Simulation summary

| Compound | Symmetry | Case | Functional | Remark | Isotropic ¹⁷⁷Hf hyperfine coupling a [MHz] | Axial ¹⁷⁷Hf hyperfine coupling b (A∥ = a + 2b) [MHz] |
|---|---|---|---|---|---|---|
| monoclinic HfO2 | - | pair made of C substituting for O and La substituting for Hf (CO–LaHf), charge +2, spin 1/2, on the O site with 3 Hf at a mean 2.08 Å, about C1 symmetry, nucleus: Hf with 7 O at 2.04 to 2.26 Å and 1 C at 2.47 Å, 2.47 Å from the atom with the most spin | hybrid DFT (HSE06) | the isotropic part lacks core polarization | -10.4 | 1.72 |
| HfZrO4 | Pc | Ga on Hf's site next to Sc on Hf's site, polar orthorhombic phase, Hf and Zr in alternate (001) planes, charge -1, spin 1/2, about C1 symmetry, nucleus: Hf with 7 O at 2.03 to 2.26 Å, 3.75 Å from the atom with the most spin | r²SCAN on HSE06 geometries | this charge is never the stable one; the isotropic part lacks core polarization | -4.93 | 0.10 |